Computed values

Q: What does r2SCAN give for strontium zinc oxide (SrZnO2) in P3121, no. 152?
A: The electron effective mass is 0.38 m_e.

Task: estimate the TM result for Ca3MgPNI2 in Pm, no. 6.
Answer: electron effective mass 0.50 m_e

Task: estimate the HSE06 result for GaAlIn3BAs6 in Cm.
Answer: electron effective mass 0.08 m_e

Task: estimate the WC result for Na2InGaS4 in I-4, no. 82.
Answer: electron effective mass 0.28 m_e

Task: estimate the optB88-vdW result for ScBi3Se2Te4 in Pm, no. 6.
Answer: electron effective mass 0.23 m_e

Q: What does MS1 give for Cd2InBiO6 in R3?
A: The electron effective mass is 0.13 m_e.

Task: estimate the rev-vdW-DF2 result for MgInAlTe4 in I-4, no. 82 (remark: doubtful).
Answer: electron effective mass 0.42 m_e

Task: estimate the r2SCAN+D3(BJ)-ATM result for BaAu2SiO3Se in P1, no. 1.
Answer: electron effective mass 0.49 m_e